## (010) RuSb surface (Pnma), 3.8 Å slab
DFT (PBEsol) results
mean NN distance: 2.575 Å
geometric slab thickness excluding atomic radii: 2.720 Å
separation of the closest pair of atoms: 2.575 Å

## PtAu3 (R-3m), (11-20) surface, 5.7 Å film
DFT (r2SCAN) results
mean NN distance: 2.718 Å
geometric slab thickness excluding atomic radii: 4.111 Å
separation of the closest pair of atoms: 2.671 Å